1. tetragonal AgCu$_2$Pt (space group I4/mmm), (100) surface plane, 4.0 Å film: PBEsol DOS near E$_F$ (about ±0.2 eV) 0.411 states/eV per atom
2. monoclinic HfSTe$_5$Zr$_2$ (space group Cm), two-dimensional structure, 2 layers: r2SCAN+D3(BJ) DOS near E$_F$ (about ±0.2 eV) 0.183 states/eV per atom
3. orthorhombic Mo$_4$NbW$_2$ (space group Fmmm): r2SCAN-L DOS near E$_F$ (about ±0.2 eV) 0.475 states/eV per atom
4. tetragonal LaNi$_2$Si$_2$ (space group P4/nmm), (100) surface plane, 6.1 Å film: HSE06 DOS near E$_F$ (about ±0.2 eV) 0.436 states/eV per atom
5. RhPt2Sn4 (space group R-3m), (10-11) surface, 10.9 Å film: HSE06 (remark: doubtful) DOS near E$_F$ (about ±0.2 eV) 0.361 states/eV per atom
6. Ca3Pd2Ag (space group P4/mmm): LDA DOS near E$_F$ (about ±0.2 eV) 0.368 states/eV per atom
7. monoclinic Se$_4$VZr (space group P2$_1$), (001) surface plane, 13.1 Å film: HSE06 DOS near E$_F$ (about ±0.2 eV) 0.085 states/eV per atom, DOS spin polarization near E$_F$ 24.10 %, largest local spin magnetic moment μ$_{spin}$ 1.613 Bohr magnetons
8. tetragonal Al$_4$Cr$_2$Zr (space group I4/mmm), (101) surface plane, 7.9 Å film: HSE06 DOS near E$_F$ (about ±0.2 eV) 0.272 states/eV per atom
9. YAu2Al2 (space group I4/mmm), (100) surface, 10.2 Å film: LDA (remark: doubtful) DOS near E$_F$ (about ±0.2 eV) 0.602 states/eV per atom
10. tetragonal CuGa$_2$Te$_4$ (space group I$\bar{4}$2m), (101) surface plane, 5.2 Å film: r2SCAN+D4+SOC DOS near E$_F$ (about ±0.2 eV) 0.922 states/eV per atom
11. AlB2-type B$_2$Gd: PBEsol+U DOS near E$_F$ (about ±0.2 eV) 0.434 states/eV per atom, average Fermi velocity 5.141 10⁵ m/s, DOS spin polarization near E$_F$ -29.92 %, largest local spin magnetic moment μ$_{spin}$ 6.968 Bohr magnetons
12. MgNiSc, (001)-oriented slab, about 8 Å thick (on the ordered crystal's own axes): LDA DOS near E$_F$ (about ±0.2 eV) 0.925 states/eV per atom
13. Au$_3$Sn$_4$, (100)-oriented slab, about 8 Å thick (on the ordered crystal's own axes), with In for the outermost Sn: r²SCAN DOS near E$_F$ (about ±0.2 eV) 0.408 states/eV per atom
14. orthorhombic GeNi$_4$Si$_3$ (space group Pmn2$_1$), (100) surface plane, 8.3 Å film: HSE06 DOS near E$_F$ (about ±0.2 eV) 0.293 states/eV per atom
15. tetragonal GeScTb (space group I4/mmm), (001) surface plane, 7.7 Å film: PBEsol (remark: doubtful) DOS near E$_F$ (about ±0.2 eV) 3.162 states/eV per atom, DOS spin polarization near E$_F$ -66.78 %
16. monoclinic Ir$_2$RhTe$_6$ (space group C2/m), (100) surface plane, 10.0 Å film: r2SCAN+D3(BJ) DOS near E$_F$ (about ±0.2 eV) 0.455 states/eV per atom